First-principles data

Compound; Space group; System; Method; Remark; Result; observed
lanthanum copper germanide (LaCu2Ge2); I4/mmm, No. 139; neutral La-site vacancy, 25-atom cell; r2SCAN; -; electronic density of states near the Fermi level (within about 0.4 eV) 0.328 states/eV per atom; -
TiMo3S6Se2; Cm, No. 8; -; PBE+D3(BJ); -; average layer-to-layer distance 5.870 angstrom; -
InSbSeTe2; R3m; -; PBE+D3(BJ); without LO-TO splitting; ω_max(Γ) 171 cm⁻¹; -
α-cristobalite-like CO2; P41212; (100) surface, 6.0 Å film; r2SCAN; -; conduction band minimum below the vacuum level 3.53 eV; -
W2MoS3Se3; Cm, No. 8; -; PBE+D3(BJ); doubtful; average electron effective mass 0.56 m₀; -
InAlCTe; R3m, No. 160; neutral In-site vacancy, 28-atom cell; PBEsol; -; largest host-atom relaxation distance 0.277 angstrom; -
ordered In0.5Al0.5P0.25Sb0.75; Pmm2, No. 25; -; MACE-MPA-0 (machine-learned potential); -; "Voigt–Reuss–Hill shear modulus 21.99 GPa; polycrystalline Young's modulus (Hill) 57.69 GPa"; -
(110) indium antimonide-I surface; -; 11.7 Å film; r2SCAN; -; conduction band minimum below the vacuum level 3.98 eV; electron affinity 4.59 eV (single crystal, (110) face, photoelectric threshold minus gap)